Simulation summary

With r2SCAN on r2SCAN+rVV10 geometries, we obtain for a free-standing (101) film of 4 cation layers cut from anatase (I41/amd) TiO2 (2×1 cell, with 2 HCl taken up on each face per 39 Å² cell) (remark: not checked against measurements; these methods wrongly put other TiO2 phases below rutile) an excess energy over bulk rutile (space group P42/mnm) and isolated HCl at 0 K of -126.3 meV per cation and a total energy of the uncleaved crystal relative to that of bulk rutile (space group P42/mnm) of -42.5 meV per cation.